Computed values

Compound & Space group & Functional & E$_f$ [eV/atom] \\
\hline
Al4 Au1 Pt1 & P4/mmm & DFT-r2SCAN & -0.73 \\
Li3 Pb2 & I4/mmm & DFT-r2SCAN & -0.31 \\